Simulation summary

SrAu2O4 (space group I41/a), Ba substituting for Sr, 1 in 4 by r²SCAN → calculated widest gap near the Fermi level 1.757 eV, calculated gap between filled and empty levels 1.757 eV